DFT results

[r²SCAN] indium monophosphide (No. 216), (111) CTB, rotation twin, 3% tensile strain normal to the plane, including the work done against that constant stress: expansion normal to the fault plane = 0.004 Å, electron potential-energy step across the fault, towards the cation face = 0.011 eV
[HSE06-D3(BJ)//r2SCAN+rVV10] amorphous WO₃ slab with a surface OH density of 4.1 per nm², modeling the native oxide on tungsten, reaction MoCl5 → MoCl4* + Cl* at a full inhibitor layer of (dimethylamino)trimethylsilane (bound by SiMe3(NMe2) + H* → SiC3H9* + C2H7N; 2.7 per nm²), in-plane cell area 1.46 nm² (remark: not checked against measurements; a surface atom is drawn up, over an unknown barrier; one patch of a glass that a learned potential made): energy change of reaction from isolated reactants to adsorbed products = -0.55 eV
[detailed balance with unit sticking on optB88-vdW//rev-vdW-DF2] CH₃C(CH₃)O on the (110) surface of tungsten (remark: the same calculation in rev-vdW-DF2 missed its lab check on binding energies): log₁₀ of the desorption rate coefficient in s⁻¹ at 200 °C = -2.3, log₁₀ of the desorption rate coefficient in s⁻¹ at 300 °C = 1.3, log₁₀ of the desorption rate coefficient in s⁻¹ at 400 °C = 3.8
[scalar-relativistic r2SCAN] isolated N⁰–Hf⁰ atom pair, best candidate found for the electronic ground state: energy difference ΔE between the second-lowest and lowest electronic configurations found at a separation of 0.2 Å = 0.13 eV, energy difference ΔE between the second-lowest and lowest electronic configurations found at a separation of 0.25 Å = 1 eV, energy difference ΔE between the second-lowest and lowest electronic configurations found at a separation of 0.4 Å = 0.87 eV, energy difference ΔE between the second-lowest and lowest electronic configurations found at a separation of 0.45 Å = 0.19 eV, energy difference ΔE between the second-lowest and lowest electronic configurations found at a separation of 0.5 Å = 0.89 eV, energy difference ΔE between the second-lowest and lowest electronic configurations found at a separation of 0.7 Å = 0.87 eV